Simulation summary

Task: estimate the HSE06 hybrid DFT result for a Ta–Ba defect pair (Ta_Hf–Ba_Hf) in baddeleyite-type HfO₂ (net spin moment: 1 μB for charge 0, 0 μB for charge -1, metastable defect configuration for charge -1) (remark: one charge is never the lowest (negative U); the host also self-traps holes; such energies were too low in their lab check).
Answer: vertical emission energy if radiative (hole capture at charge -1) 0.20 eV and vertical photoionization energy (hole release from charge 0) 3.03 eV

Q: What does ωB97M-V/C-PCM//B3LYP-D4 give for the aqueous cleavage of the Si-O bond of the silicon oxynitride cluster model Si(NH₂)₃-OSiH₃ by HF₂⁻ with NH₄⁺ (with 3 extra water molecules treated explicitly, 1 mol L⁻¹ preassembled etchant, via an associative pathway) (remark: this method missed its lab check)?
A: The Gibbs energy of the reactant complex relative to the separated reactants (25 °C) is 27.9 kJ/mol, the Gibbs energy of the first transition state relative to the separated reactants (Si-F forms, 25 °C) is 38.7 kJ/mol, the Gibbs energy of the first intermediate relative to the separated reactants (adduct, 25 °C) is -30.9 kJ/mol, the Gibbs energy of the second transition state relative to the separated reactants (H transfer, 25 °C) is -16.5 kJ/mol, the Gibbs energy of the second intermediate relative to the separated reactants (adduct, 25 °C) is -17.4 kJ/mol and the Gibbs energy of the third transition state relative to the separated reactants (Si-O forms and H transfer, 25 °C) is 17.8 kJ/mol.

Q: What does HSE06-D3(BJ)//r2SCAN+rVV10 give for the reaction O-Ta(NMe2)4* + O → O-Ta(NMe2)3(NMeCH2)* + OH (hydrogen abstraction by a radical; following O-H* + Ta(NMe2)5 → O-Ta(NMe2)4* + HNMe2; the grafted Ta is bonded to one O of the surface) on α-cristobalite SiO2(101) with 4.9 single silanols per nm² (1.63 nm² cell) (remark: not checked against measurements; other bonds change too)?
A: The reaction energy (from the separated reactants to the separated products) is -0.87 eV.

Q: What does r2SCAN on r2SCAN+rVV10 geometries give for an I atom (bonded to 3 Mo of the surface) of reacted TiI4 (split into I3Ti (on Mo) and I (on Mo)) on pristine molybdenum (110) substrate (surface coverage 0.89 nm⁻²) (remark: other products may be lower)?
A: The Bader charge of I (ground state) is -0.48 e, the Bader charge of I (with the core hole, counting its charge) is -0.10 e and the adsorbate's gain of Bader electrons with the core hole (which overstates the charge transfer) is 0.68.

Task: estimate the DD-r2SCAN result for a substitutional Ru impurity at the In site (Ru_In) in bixbyite In₂O₃ (In site with O coordination number 6 and average bond distance 2.18 Å, supercell moment 2 μB for charge +1, 1 μB for charge 0) (remark: the carrier changes its orbital on the way; a real capture probably passes through an excited state; such barriers missed their lab check, and real ones can be far lower).
Answer: classical capture barrier from the configuration-coordinate curves (electron capture at charge +1) 0.01 eV and Marcus capture barrier (electron capture at charge +1) 0.01 eV

Q: What does r2SCAN molecular dynamics give for the recoil ejection of GaCl from the surface of initially bare amorphous InGaZnO₄, then with 7.7 HCl per nm² added (kick along the outward normal to the group GaCl as a whole with ligands that it shared with its neighbours, which has 3 Ga-O, 1 Ga-Cl and 1 Cl-Zn bonds to the surface and whose Ga lies 4.11 Å below the highest atom, 1.16 nm² cell at 0 K, one trajectory after a recoil of 12.54 eV, the departing fragment being the kicked atoms with any ligands that hung on them, less any that have broken away) (remark: may be off, as the trajectory didn't conserve energy well; a learned potential made the glass)?
A: The rise of the departing fragment (at 111.8 fs) is 3.52 Å, the rise of the departing fragment (at 137.9 fs) is 4.01 Å, the rise of the departing fragment (at 172.87 fs) is 4.50 Å, the rise of the departing fragment (at 219.51 fs) is 5.00 Å, the rise of the departing fragment (at 272.73 fs) is 5.50 Å and the rise of the departing fragment (at 328.76 fs) is 6.00 Å.

Task: estimate the r2SCAN ΔSCF on r2SCAN+rVV10 geometries result for a Zr atom (bonded to 3 N, H and 2 C, and to W of the surface) of intact adsorbed ZrCp(NMe2)3 on pristine tungsten (110) substrate (surface coverage 0.88 nm⁻²) (remark: its lab check passed, but had no case like this; partly dissociated, with a bond stretched by over 18%; its calibration, in a metal, may not carry over; less sure for a transition metal in a compound).
Answer: core-level Zr 3d5/2 binding energy (from the Fermi level, calibrated to one measured line) 180.05 eV

Task: estimate the transition-state theory on r2SCAN+rVV10 with RPBE's prefactor result for an individual Ga atom on the (100) surface of Ni (remark: this method missed its lab check on barriers; the prefactor is assumed, and may be tenfold off).
Answer: rate per path of exchange with a surface atom (25 °C) 5.4e-07 s⁻¹, rate per path of exchange with a surface atom (100 °C) 0.0034 s⁻¹, rate per path of exchange with a surface atom (250 °C) 74 s⁻¹ and rate per path of exchange with a surface atom (400 °C) 19000 s⁻¹

Task: estimate the transition-state theory with Eckart tunneling on ωB97M-V//ωB97X-D3(BJ) result for the gas-phase proton-transfer reaction BCl(CH₃)₂ + HCl → BCl₂CH₃ + CH₄ (remark: this method missed its lab check on rates).
Answer: log10 of the reaction probability per collision (100 °C, high-pressure limit) -19.5, log10 of the reaction probability per collision (200 °C, high-pressure limit) -16.4, log10 of the reaction probability per collision (300 °C, high-pressure limit) -14.2 and log10 of the reaction probability per collision (400 °C, high-pressure limit) -12.7

Q: What does r2SCAN on r2SCAN+rVV10 geometries give for a C atom (bonded to H and 2 C, and to La of the surface) of intact adsorbed acetylacetone (enol) on hydroxylated (0001) surface of hexagonal La₂O₃ with 10.0 OH groups per nm² (surface coverage 0.83 nm⁻²) (remark: one of several forms of this termination; the surface is metastable, as it has a lower form; at best metastable, as a reacted form is lower; a bond of the surface opens)?
A: The Bader charge of C (ground state) is -0.06 e.

Task: estimate the DFT (PBEsol) result for a 6-atom Rh cluster on bare monoclinic ZrO2(-111) (lowest form found, unreacted with the surface) (remark: the same calculation in r2SCAN+rVV10 missed its lab check).
Answer: energy per atom relative to the bulk metal 1.96 eV, binding energy per atom against free atoms (positive if bound) 4.71 eV, energy to split into adsorbed clusters of 4 and 2 atoms 2.04 eV and energy to split into adsorbed clusters of 3 and 3 atoms 3.37 eV

Task: estimate the r2SCAN+rVV10 with HSE06 band edges result for Sc on Al's site in AlSb in F-43m (with the pure elements as reservoirs) (remark: not checked against measurements).
Answer: formation energy with Fermi level in mid gap -0.28 eV and most stable charge with Fermi level in mid gap 0.00 e

Task: estimate the r2SCAN+rVV10 result for the band of the symmetric Ru-O stretch of O bonded to three Ru (the lower in wavenumber of 2 such; one mode per cell) at the reacting site after the step RuO4 → RuO3* + O* on pristine Ru(0001) slab (supercell cross-section 1.0 nm²) (remark: such values missed their lab check in r2SCAN+rVV10; the product may have lower forms).
Answer: harmonic wavenumber 523 cm-1

Task: estimate the r2SCAN meta-GGA result for Ta-site Mg in amorphous TaB₂ (sample mean, one value per site) (remark: a learned potential made the glass).
Answer: Bader charge of Mg 1.66 e, Bader volume of Mg 4.8 Å³, magnetic moment of Mg 0 μB and distance from Mg to its nearest atom 2.25 Å

Task: estimate the harmonic transition-state theory on rev-vdW-DF2 result for the reaction Rh(PF3)* → Rh* + PF3* on Si-terminated MnP-type RhSi(011) (axes b < a < c) precovered with 15.2 Si per nm² (1.58 nm² cell) (remark: this method missed its lab check on clean surfaces' barriers; the surface itself rearranges; only an estimate, as no saddle converged).
Answer: log10 of the forward rate constant in s⁻¹ (200 °C) -4.0, log10 of the forward rate constant in s⁻¹ (300 °C) -1.0, log10 of the forward rate constant in s⁻¹ (400 °C) 1.1 and log10 of the backward rate constant in s⁻¹ (300 °C, per site at unit coverages) 9.6

Q: What does PBE0-D3(BJ) on r2SCAN+rVV10 geometries give for the reaction Si-O + H2 → Si-H + H-O of one molecule with one Si-O bond in Zn₂SiO₄ with an amorphous structure (at one 1.62 Å bond chosen for a low-energy saddle point, where the Si under attack has 4 O neighbours and the leaving O has 1 Si and 2 Zn, its other bonds lying at 120° and 141° to this one) (remark: a learned potential made the glass; reducing the cations instead may be far more favourable; the attacked bond doesn't fully break)?
A: The theoretical gap of the cell at Γ (at the transition state) is 3.53 eV and the theoretical gap of the cell at Γ (in the product) is 4.84 eV.